Calculated properties

## loss of one Cl atom from adsorbed AlH2Cl to the surface, forming AlH2* and Cl*, on Al-terminated NiAl(100)
harmonic transition-state theory on optB88-vdW//rev-vdW-DF2 results
remark: the same calculation in rev-vdW-DF2 missed its lab check on barriers; an earlier saddle may be higher
log10 of the rate constant of the forward reaction in s⁻¹ at 200 °C: 10.0
log10 of the rate constant of the forward reaction in s⁻¹ at 300 °C: 10.4
log10 of the rate constant of the forward reaction in s⁻¹ at 400 °C: 10.6
log10(k_rev/s⁻¹) at 300 °C, per site at unit coverages: 8.4
log10 of the probability of reaction per surface impingement from the gas at 300 °C: 0.0

## CH2CCC* → CH2C* + C2* on Co/Si-terminated CoSi2(110)
harmonic transition-state theory on RPBE//rev-vdW-DF2 results
remark: the barrier may be too low, as DFT didn't follow the whole path
log10 of the rate constant of the forward reaction in s⁻¹ at 200 °C: -3.5
log10 of the rate constant of the forward reaction in s⁻¹ at 300 °C: -0.6
log10 of the rate constant of the forward reaction in s⁻¹ at 400 °C: 1.5
log10(k_rev/s⁻¹) at 300 °C, per site at unit coverages: 5.6

## CH3CHCH2N(CH3)CH3* → CH3CHCHN(CH3)CH3* + H* on the Ni/Si-terminated NiSi(010) surface (lattice parameters b < a < c)
harmonic transition-state theory on r2SCAN+rVV10//rev-vdW-DF2 results
remark: the same calculation in rev-vdW-DF2 missed its lab check on barriers; a much lower path may exist
log10 of the rate constant of the forward reaction in s⁻¹ at 200 °C: 1.2
log10 of the rate constant of the forward reaction in s⁻¹ at 300 °C: 3.6
log10 of the rate constant of the forward reaction in s⁻¹ at 400 °C: 5.2
log10(k_rev/s⁻¹) at 300 °C, per site at unit coverages: 3.7

## CH3C(CH3)N* → CH3C(CH2)N* + H* step on the (101) face of Al/Cu-terminated θ-CuAl2
harmonic transition-state theory on r2SCAN+rVV10//rev-vdW-DF2 results
remark: the same calculation in rev-vdW-DF2 missed its lab check on barriers
log10 of the rate constant of the forward reaction in s⁻¹ at 200 °C: 2.1
log10 of the rate constant of the forward reaction in s⁻¹ at 300 °C: 3.8
log10 of the rate constant of the forward reaction in s⁻¹ at 400 °C: 5.0
log10(k_rev/s⁻¹) at 300 °C, per site at unit coverages: 5.8

## the reaction Zr(CH3)2* → Zr(CH2)(CH3)* + H* on Si-terminated ZrSi2(021) (axes c < a < b)
harmonic transition-state theory on RPBE//rev-vdW-DF2 results
log10 of the rate constant of the forward reaction in s⁻¹ at 200 °C: 4.3
log10 of the rate constant of the forward reaction in s⁻¹ at 300 °C: 5.6
log10 of the rate constant of the forward reaction in s⁻¹ at 400 °C: 6.6
log10(k_rev/s⁻¹) at 300 °C, per site at unit coverages: 0.1

## reaction TiF4* → TiF3* + F* on Al-terminated Al3Ti(110) precovered with 3.6 CH3CH(CH2)CH3 per nm², in-plane cell area 1.4 nm²
harmonic transition-state theory on r2SCAN+rVV10//rev-vdW-DF2 results
remark: the same calculation in rev-vdW-DF2 missed its lab check on clean surfaces' barriers; the saddle has no imaginary mode on a rigid slab; the layer rearranges into a higher form than its reference, and a lower one may exist; may be too fast, as any rise to the separated fragments isn't counted
log10 of the rate constant of the forward reaction in s⁻¹ at 200 °C: 4.0
log10 of the rate constant of the forward reaction in s⁻¹ at 300 °C: 5.5
log10 of the rate constant of the forward reaction in s⁻¹ at 400 °C: 6.7
log10 of the reactive uptake coefficient at 300 °C, excluding site blocking by the layer: 0.0

## dissociation of adsorbed SiH3Cl into adsorbed SiH2Cl and adsorbed H on the Si-terminated (011) surface of PtSi (b < a < c setting) precovered with 6.3 Cl per nm², in-plane cell area 1.58 nm²
harmonic transition-state theory on optB88-vdW//rev-vdW-DF2 results
remark: the same calculation in rev-vdW-DF2 missed its lab check on clean surfaces' barriers
log10 of the rate constant of the forward reaction in s⁻¹ at 200 °C: 3.1
log10 of the rate constant of the forward reaction in s⁻¹ at 300 °C: 4.5
log10 of the rate constant of the forward reaction in s⁻¹ at 400 °C: 5.5
log10 of the reactive uptake coefficient at 300 °C, excluding site blocking by the layer: -8.2

## reaction Rh(Me-amd)(CO)2* → Rh(CO)2* + Me-amd* on Rh(111) precovered with 7.6 CO per nm², 1.57 nm² cell, Me-amd: N,N'-dimethylacetamidinate
harmonic transition-state theory on r2SCAN+rVV10//rev-vdW-DF2 results
remark: the same calculation in rev-vdW-DF2 missed its lab check on clean surfaces' barriers; the slab's lower magnetic state isn't used; may be too fast, as any rise to the separated fragments isn't counted
log10 of the rate constant of the forward reaction in s⁻¹ at 200 °C: 7.7
log10 of the rate constant of the forward reaction in s⁻¹ at 300 °C: 8.9
log10 of the rate constant of the forward reaction in s⁻¹ at 400 °C: 9.7

## the reaction CO2* → CO* + O* on Al/Co-terminated CoAl(110) precovered with 6.6 CO per nm², 0.91 nm² cell
harmonic transition-state theory on optB88-vdW//rev-vdW-DF2 results
remark: the same calculation in rev-vdW-DF2 missed its lab check on clean surfaces' barriers; the layer rearranges into a higher form than its reference, and a lower one may exist
log10 of the rate constant of the forward reaction in s⁻¹ at 200 °C: 10.1
log10 of the rate constant of the forward reaction in s⁻¹ at 300 °C: 10.6
log10 of the rate constant of the forward reaction in s⁻¹ at 400 °C: 11.0
log10(k_rev/s⁻¹) at 300 °C, per site at unit coverages: -2.0

## elementary step CH3OH* + F* ⟶ CH3O* + HF* on F-precovered Ru(0001) at 11.8 F per nm², in-plane cell area 1.02 nm²
harmonic transition-state theory on optB88-vdW//rev-vdW-DF2 results
remark: the same calculation in rev-vdW-DF2 missed its lab check on clean surfaces' barriers; only an estimate, as no saddle converged
log10 of the forward rate coefficient in s⁻¹ per surface site at 200 °C, for unit coverages of the reactants: 2.8
log10 of the forward rate coefficient in s⁻¹ per surface site at 300 °C, for unit coverages of the reactants: 4.6
log10 of the forward rate coefficient in s⁻¹ per surface site at 400 °C, for unit coverages of the reactants: 5.8

## reaction Mo(CH3C(CH2)(CH3)N)((CH3)3CN)(N(CH3)2)2* → Mo((CH3)3CN)(N(CH3)2)2* + CH3C(CH2)(CH3)N* on Si-terminated Mo5Si3(110)
harmonic transition-state theory on optB88-vdW//rev-vdW-DF2 results
remark: the same calculation in rev-vdW-DF2 missed its lab check on barriers
log10 of the rate constant of the forward reaction in s⁻¹ at 200 °C: 5.0
log10 of the rate constant of the forward reaction in s⁻¹ at 300 °C: 6.8
log10 of the rate constant of the forward reaction in s⁻¹ at 400 °C: 8.2
log10(k_rev/s⁻¹) at 300 °C, per site at unit coverages: -5.0

## reaction Ni(CH2CHCH2)(Cp)* → Ni(Cp)* + CH2CHCH2* on Si-terminated NiSi2(111) precovered with 7.8 Cl per nm², in-plane cell area 1.15 nm²
harmonic transition-state theory on r2SCAN+rVV10//rev-vdW-DF2 results
remark: the same calculation in rev-vdW-DF2 missed its lab check on clean surfaces' barriers; the surface itself rearranges; the layer rearranges into a higher form than its reference, and a lower one may exist; may be too fast, as any rise to the separated fragments isn't counted
log10 of the rate constant of the forward reaction in s⁻¹ at 200 °C: -4.2
log10 of the rate constant of the forward reaction in s⁻¹ at 300 °C: -1.3
log10 of the rate constant of the forward reaction in s⁻¹ at 400 °C: 0.7
log10 of the reactive uptake coefficient at 300 °C, excluding site blocking by the layer: -12.4

## reaction Ir(EtCp)(CO)2* → Ir(CO)2* + (EtCp)* on Ir(111)
harmonic transition-state theory on optB88-vdW//rev-vdW-DF2 results
remark: the same calculation in rev-vdW-DF2 missed its lab check on barriers; an adsorbate's ring lies on the surface, and has nearly left its metal
log10 of the rate constant of the forward reaction in s⁻¹ at 200 °C: 8.7
log10 of the rate constant of the forward reaction in s⁻¹ at 300 °C: 9.5
log10 of the rate constant of the forward reaction in s⁻¹ at 400 °C: 10.0

## I loss from SiIOCH(CH3)2* to give SiOCH(CH3)2* and I* on Si-terminated C49-TiSi2(021) (a axis shortest, b axis longest)
harmonic transition-state theory on rev-vdW-DF2 results
remark: this method missed its lab check on barriers; the surface itself rearranges; no saddle, as the path falls straight to the products
log10 of the rate constant of the forward reaction in s⁻¹ at 200 °C: 12.6
log10 of the rate constant of the forward reaction in s⁻¹ at 300 °C: 12.7
log10 of the rate constant of the forward reaction in s⁻¹ at 400 °C: 12.7
log10(k_rev/s⁻¹) at 300 °C, per site at unit coverages: 5.7

## the reaction SiH2Cl2* → SiHCl2* + H* on Si-terminated NbSi2(10-12) precovered with 7.8 CH3O per nm², 1.53 nm² cell
harmonic transition-state theory on RPBE//rev-vdW-DF2 results
remark: the surface itself rearranges; an adsorbed state may be short-lived; it may split as it lands; the saddle has no imaginary mode on a rigid slab; the layer rearranges into a higher form than its reference, and a lower one may exist; the reactant is unbound in this method, so this means little
log10 of the rate constant of the forward reaction in s⁻¹ at 200 °C: -18.4
log10 of the rate constant of the forward reaction in s⁻¹ at 300 °C: -13.4
log10 of the rate constant of the forward reaction in s⁻¹ at 400 °C: -9.9

## Hf(HBr)(NH)Br* → Hf(NH)Br* + HBr* on Hf/N-terminated HfN(100)
harmonic transition-state theory on r2SCAN+rVV10//rev-vdW-DF2 results
remark: the same calculation in rev-vdW-DF2 missed its lab check on barriers; freeing the products takes more than this barrier; a reactant or product has no intact minimum; further bonds break past the saddle
log10 of the rate constant of the forward reaction in s⁻¹ at 200 °C: 10.4
log10 of the rate constant of the forward reaction in s⁻¹ at 300 °C: 10.7
log10 of the rate constant of the forward reaction in s⁻¹ at 400 °C: 11.0